DFT results

With optB88-vdW//rev-vdW-DF2, we obtain for O adatom layer on HfN(100) terminated by both Hf and N atoms (surface cell area 1.03 nm²) (remark: not checked against measurements; the program warned about an electronic state) a mean formation energy per adsorbate (1.0 per nm², against O2(g)) of -3.72 eV.

With RPBE//rev-vdW-DF2, we obtain for I overlayer of adatoms on Si-terminated Mo5Si3(110) (surface cell area 1.01 nm²) (remark: not checked against measurements) a mean formation energy per adsorbate (7.0 per nm², against I2(g)) of -0.93 eV, a mean formation energy per adsorbate (8.0 per nm², against I2(g)) of -0.69 eV and a mean formation energy per adsorbate (9.0 per nm², against I2(g)) of -0.42 eV.

With RPBE//rev-vdW-DF2, we obtain for NH/Rh(111) (surface cell area 1.01 nm²) a mean formation energy per adsorbate (15.9 per nm², against NH3(g) and H2(g)) of 1.55 eV.

Calculations on an adlayer of N(CH3)2 on Si/Ti-terminated Ti5Si3(0001) (1.44 nm² cell) with optB88-vdW//rev-vdW-DF2 (remark: not checked against measurements; a forced packing, past saturation; its magnetic state may differ from rev-vdW-DF2's) yield a mean formation energy per adsorbate (6.3 per nm², against CH4(g), NH3(g) and H2(g)) of 1.39 eV.

With RPBE//rev-vdW-DF2, we obtain for the NH adsorbate layer on the mixed Si–Ti termination of C54 TiSi2(131) (axis convention a < b < c) (surface cell area 1.11 nm²) (remark: not checked against measurements; the surface itself rearranges; at best metastable in rev-vdW-DF2; a forced packing, past saturation) a mean formation energy per adsorbate (17.2 per nm², against NH3(g) and H2(g)) of 0.27 eV.

With r²SCAN+rVV10//rev-vdW-DF2, we obtain for the CHC adsorbate layer on the Si termination of TiSi(210) (axis convention b < c < a) (surface cell area 0.97 nm²) (remark: not checked against measurements; the surface itself rearranges; at best metastable in rev-vdW-DF2; lies above a mixture of thinner and denser layers in rev-vdW-DF2) a mean formation energy per adsorbate (8.2 per nm², against CH4(g) and H2(g)) of 3.74 eV.

With r²SCAN+rVV10//rev-vdW-DF2, we obtain for H overlayer of adatoms on Al-terminated Al3Ta(110) (surface cell area 1.4 nm²) (remark: not checked against measurements) a mean formation energy per adsorbate (0.7 per nm², against H2(g)) of 0.05 eV, a mean formation energy per adsorbate (6.5 per nm², against H2(g)) of -0.16 eV, a mean formation energy per adsorbate (8.6 per nm², against H2(g)) of -0.18 eV, a mean formation energy per adsorbate (10.8 per nm², against H2(g)) of -0.18 eV and a mean formation energy per adsorbate (12.9 per nm², against H2(g)) of -0.18 eV.

Calculations on N adatom layer on the (111) face of nickel (surface cell area 0.85 nm²) with r²SCAN+rVV10//rev-vdW-DF2 (remark: not checked against measurements; the surface itself rearranges; at best metastable in rev-vdW-DF2) yield a mean formation energy per adsorbate (14.2 per nm², against N2(g)) of 0.32 eV.

Calculations on Mo/N-terminated β-Mo2N(001) covered with atomic fluorine (surface cell area 1.08 nm²) with optB88-vdW//rev-vdW-DF2 (remark: not checked against measurements; the surface itself rearranges; at best metastable in rev-vdW-DF2; may be far too high, as forms that rebuild the surface were set aside) yield a mean formation energy per adsorbate (20.4 per nm², against F2(g)) of -3.14 eV.

With r²SCAN+rVV10//rev-vdW-DF2, we obtain for atomic nitrogen on Al-terminated gamma-TiAl(110) (surface cell area 1.37 nm²) (remark: not checked against measurements; lies above a mixture of thinner and denser layers in rev-vdW-DF2; the slab's lower magnetic state isn't used) a mean formation energy per adsorbate (4.4 per nm², against N2(g)) of -1.93 eV.

With RPBE//rev-vdW-DF2, we obtain for H adatom layer on the (111) face of iridium (surface cell area 1.03 nm²) a mean formation energy per adsorbate (1.0 per nm², against H2(g)) of -0.37 eV, a mean formation energy per adsorbate (3.9 per nm², against H2(g)) of -0.37 eV, a mean formation energy per adsorbate (5.8 per nm², against H2(g)) of -0.35 eV, a mean formation energy per adsorbate (7.8 per nm², against H2(g)) of -0.33 eV, a mean formation energy per adsorbate (9.7 per nm², against H2(g)) of -0.32 eV and a mean formation energy per adsorbate (11.6 per nm², against H2(g)) of -0.31 eV.

Calculations on (CH3)3CN adlayer on Si-terminated TaSi2(10-12) (surface cell area 2.04 nm²) with RPBE//rev-vdW-DF2 (remark: not checked against measurements; lies above a mixture of thinner and denser layers in rev-vdW-DF2) yield a mean formation energy per adsorbate (3.4 per nm², against CH4(g), NH3(g) and H2(g)) of 4.14 eV.

Calculations on N(CH3)2/W(110) (surface cell area 1.14 nm²) with r²SCAN+rVV10//rev-vdW-DF2 yield a mean formation energy per adsorbate (0.9 per nm², against CH4(g), NH3(g) and H2(g)) of 0.57 eV, a mean formation energy per adsorbate (1.8 per nm², against CH4(g), NH3(g) and H2(g)) of 0.57 eV, a mean formation energy per adsorbate (2.6 per nm², against CH4(g), NH3(g) and H2(g)) of 0.62 eV, a mean formation energy per adsorbate (3.5 per nm², against CH4(g), NH3(g) and H2(g)) of 0.62 eV and a mean formation energy per adsorbate (5.3 per nm², against CH4(g), NH3(g) and H2(g)) of 0.99 eV.

Calculations on an adlayer of acac on Si-terminated CoSi2(111) (1.49 nm² cell, acac: acetylacetonate) with optB88-vdW//rev-vdW-DF2 (remark: not checked against measurements; the surface itself rearranges; the thin slab's top layer has slid) yield a mean formation energy per adsorbate (4.7 per nm², against CH4(g), H2O(g) and H2(g)) of 4.50 eV and a mean formation energy per adsorbate (5.4 per nm², against CH4(g), H2O(g) and H2(g)) of 4.74 eV.

With r²SCAN+rVV10//rev-vdW-DF2, we obtain for an adlayer of TiCp on N/Ti-terminated TiN(100) (surface cell area 1.07 nm²) (remark: not checked against measurements; lies above a mixture of thinner and denser layers in rev-vdW-DF2; may be too high, as it was run without spin) a mean formation energy per adsorbate (1.9 per nm², against Ti(s), CH4(g) and H2(g)) of 5.14 eV.

Calculations on NH2/Ru(10-15) (surface cell area 1.35 nm²) with optB88-vdW//rev-vdW-DF2 yield a mean formation energy per adsorbate (13.3 per nm², against NH3(g) and H2(g)) of -0.34 eV and a mean formation energy per adsorbate (14.8 per nm², against NH3(g) and H2(g)) of -0.17 eV.

With optB88-vdW//rev-vdW-DF2, we obtain for an adlayer of atomic O on Al/Sc-terminated Al3Sc(111) (1.16 nm² cell) (remark: not checked against measurements) a mean formation energy per adsorbate (0.9 per nm², against O2(g)) of -4.75 eV and a mean formation energy per adsorbate (13.8 per nm², against O2(g)) of -4.93 eV.

With r²SCAN+rVV10//rev-vdW-DF2, we obtain for an overlayer of Cl atoms on ε-TaN(10-11) (N termination) (surface cell area 1.12 nm²) (remark: not checked against measurements; the surface itself rearranges; at best metastable in rev-vdW-DF2; a forced packing, past saturation) a mean formation energy per adsorbate (14.3 per nm², against Cl2(g)) of -1.54 eV.

Calculations on ethylcyclopentadienyl on the Mo(110) surface (surface cell area 1.12 nm²) with rev-vdW-DF2 (remark: not checked against measurements; at best metastable in rev-vdW-DF2; a forced packing, past saturation) yield a mean formation energy per adsorbate (4.5 per nm², against CH4(g) and H2(g)) of 5.96 eV.

With optB88-vdW//rev-vdW-DF2, we obtain for an adlayer of NH on Cu(111) (0.9 nm² cell) (remark: at best metastable in rev-vdW-DF2) a mean formation energy per adsorbate (15.5 per nm², against NH3(g) and H2(g)) of 2.23 eV.

Calculations on I/δ-Ni2Si(100), Ni-terminated, axes b < a < c (surface cell area 1.05 nm²) with rev-vdW-DF2 (remark: not checked against measurements) yield a mean formation energy per adsorbate (6.7 per nm², against I2(g)) of -1.49 eV and a mean formation energy per adsorbate (7.6 per nm², against I2(g)) of -1.44 eV.

With r²SCAN+rVV10//rev-vdW-DF2, we obtain for Al/Rh-terminated RhAl(110) bearing a Me-amd adlayer (1.77 nm² cell, Me-amd: N,N'-dimethylacetamidinate) (remark: not checked against measurements) a mean formation energy per adsorbate (0.6 per nm², against CH4(g), NH3(g) and H2(g)) of 3.58 eV, a mean formation energy per adsorbate (1.1 per nm², against CH4(g), NH3(g) and H2(g)) of 3.57 eV, a mean formation energy per adsorbate (1.7 per nm², against CH4(g), NH3(g) and H2(g)) of 3.61 eV, a mean formation energy per adsorbate (2.3 per nm², against CH4(g), NH3(g) and H2(g)) of 3.64 eV, a mean formation energy per adsorbate (2.8 per nm², against CH4(g), NH3(g) and H2(g)) of 3.70 eV and a mean formation energy per adsorbate (3.4 per nm², against CH4(g), NH3(g) and H2(g)) of 3.72 eV.

With RPBE//rev-vdW-DF2, we obtain for N(CH3)2 adlayer on the Ni/Si-terminated NiSi(111) surface (surface cell area 1.16 nm²) (remark: not checked against measurements) a mean formation energy per adsorbate (0.9 per nm², against CH4(g), NH3(g) and H2(g)) of 1.65 eV, a mean formation energy per adsorbate (1.7 per nm², against CH4(g), NH3(g) and H2(g)) of 1.67 eV, a mean formation energy per adsorbate (2.6 per nm², against CH4(g), NH3(g) and H2(g)) of 1.69 eV, a mean formation energy per adsorbate (3.5 per nm², against CH4(g), NH3(g) and H2(g)) of 1.93 eV, a mean formation energy per adsorbate (4.3 per nm², against CH4(g), NH3(g) and H2(g)) of 2.19 eV and a mean formation energy per adsorbate (5.2 per nm², against CH4(g), NH3(g) and H2(g)) of 2.51 eV.

Calculations on an adlayer of IrCp on Al/Ir-terminated IrAl(110) (surface cell area 1.79 nm²) with RPBE//rev-vdW-DF2 (remark: not checked against measurements) yield a mean formation energy per adsorbate (3.9 per nm², against Ir(s), CH4(g) and H2(g)) of 7.19 eV, a mean formation energy per adsorbate (4.5 per nm², against Ir(s), CH4(g) and H2(g)) of 7.58 eV, a mean formation energy per adsorbate (5.0 per nm², against Ir(s), CH4(g) and H2(g)) of 7.89 eV and a mean formation energy per adsorbate (5.6 per nm², against Ir(s), CH4(g) and H2(g)) of 8.17 eV.